Computed values

| compound | case | functional | Mg–O nearest-neighbour bond length for charge +2 [Å] | Mg–O nearest-neighbour bond length for charge +1 [Å] | Mg–O nearest-neighbour bond length for charge 0 [Å] |
|---|---|---|---|---|---|
| zircon-type ZrSiO4 | Mg interstitial (Mg_i) | r2SCAN | 1.91 | 1.93 | 1.86 |